First-principles data

We ran DFT-PBEsol on TiO2 (titanium(IV) oxide) (I41/amd, no. 141) (anatase structure, shear on the (001) plane along [010], all other stress components relaxed) and found that its true shear stress τ at γ = 1.4% is 0.65 GPa, its true shear stress τ at γ = 3.5% is 1.63 GPa, its true shear stress τ at γ = 7% is 3.09 GPa, its true shear stress τ at γ = 10.5% is 4.23 GPa, its true shear stress τ at γ = 14% is 4.84 GPa and its true shear stress τ at γ = 17.5% is 5.33 GPa. We ran DFT-r2SCAN on GaSb (gallium(III) antimonide) (F-43m, no. 216) ((111)[-1-12] shear loading, all other σij = 0) and found that its true shear stress τ at γ = 21% is 6.21 GPa, its true shear stress τ at γ = 24.5% is 6.73 GPa, its true shear stress τ at γ = 26.8% is 6.82 GPa, its true shear stress τ at γ = 28% is 6.82 GPa, its true shear stress τ at γ = 29.8% is 6.62 GPa and its true shear stress τ at γ = 31.5% is 6.23 GPa. We ran DFT-PBEsol on NiAl (nickel monoaluminide) (Pm-3m, no. 221) ((110)[001] shear superimposed on a constant hydrostatic tensile stress of 2 GPa, other stress components relaxed, stress and strain relative to the hydrostatic state) and found that its true shear stress τ at γ = 1.4% is 1.67 GPa, its true shear stress τ at γ = 3.5% is 4.16 GPa, its true shear stress τ at γ = 7% is 8.08 GPa, its true shear stress τ at γ = 10.5% is 11.4 GPa, its true shear stress τ at γ = 14% is 13.9 GPa and its true shear stress τ at γ = 17.5% is 15.5 GPa. We ran RPBE on an ordered alloy with O on 1 of 8 N sites in AlN (P63mc) (wurtzite structure, neutral Al8N7O cell of symmetry Cm, in shear on (10-10) along [-12-10], other stresses relaxed) (remark: the structure may change to another form before the highest stress; may be of another magnetic state; the cell distorts with no load, and only one orientation of that was followed) and found that its true shear stress τ at γ = 24.1% is 15.9 GPa, its true shear stress τ at γ = 25.8% is 15.7 GPa and its true shear stress τ at γ = 27.6% is 14.7 GPa. When InAs (indium monoarsenide) (F-43m, no. 216) ((110)[1-10] shear loading, all other σij = 0) is calculated with RPBE, the true shear stress τ at γ = 1.4% is 0.23 GPa, the true shear stress τ at γ = 3.5% is 0.58 GPa, the true shear stress τ at γ = 7% is 1.14 GPa, the true shear stress τ at γ = 10.5% is 1.67 GPa, the true shear stress τ at γ = 14% is 2.15 GPa and the true shear stress τ at γ = 17.5% is 2.59 GPa. When GaP (gallium monophosphide) (F-43m, no. 216) ((111)[11-2] shear loading, all other σij = 0) is calculated with RPBE, the true shear stress τ at γ = 42% is 6.95 GPa and the true shear stress τ at γ = 45.5% is 6.81 GPa. When IrSi (iridium monosilicide) (Pnma, no. 62) (MnP-type phase, lattice parameters b < a < c, shear deformation in the (001)[010] system with relaxation of the other stresses) is calculated with DFT-r2SCAN, the true shear stress τ at γ = 1.4% is 1.85 GPa, the true shear stress τ at γ = 3.5% is 4.62 GPa, the true shear stress τ at γ = 7% is 9.09 GPa, the true shear stress τ at γ = 10.5% is 13.2 GPa, the true shear stress τ at γ = 12.2% is 14.7 GPa and the true shear stress τ at γ = 13% is 14.8 GPa. When CdS (cadmium monosulfide) (P63mc, no. 186) (wurtzite, (0001)[1-100] shear, all other stress components relaxed) is calculated with RPBE, the true shear stress τ at γ = 21% is 2.69 GPa, the true shear stress τ at γ = 24.5% is 2.96 GPa, the true shear stress τ at γ = 28% is 3.14 GPa, the true shear stress τ at γ = 31.5% is 3.23 GPa and the true shear stress τ at γ = 35% is 3.12 GPa. We ran DFT-PBEsol on SiC (carborundum) (F-43m, no. 216) ((110)[001] shear loading, all other σij = 0) and found that its true shear stress τ at γ = 1.4% is 3.42 GPa, its true shear stress τ at γ = 3.5% is 8.52 GPa, its true shear stress τ at γ = 7% is 17.0 GPa, its true shear stress τ at γ = 10.5% is 25.3 GPa, its true shear stress τ at γ = 14% is 33.4 GPa and its true shear stress τ at γ = 17.5% is 40.9 GPa. We ran DFT-r2SCAN on Ru (elemental ruthenium) (P63/mmc, no. 194) ((0001)[2-1-10] shear loading, all other σij = 0) (remark: past the first instability in r2SCAN) and found that its true shear stress τ at γ = 10.5% is 17.3 GPa, its true shear stress τ at γ = 14% is 19.4 GPa, its true shear stress τ at γ = 15.9% is 19.7 GPa, its true shear stress τ at γ = 17.5% is 19.5 GPa, its true shear stress τ at γ = 18.4% is 19.1 GPa and its true shear stress τ at γ = 19.2% is 18.6 GPa. When SrF2 (Fm-3m) (fluorite-type structure, in shear on (001) along [100], other stresses relaxed) is calculated with DFT-r2SCAN (remark: past the first instability in r2SCAN), the true shear stress τ at γ = 49% is 9.62 GPa.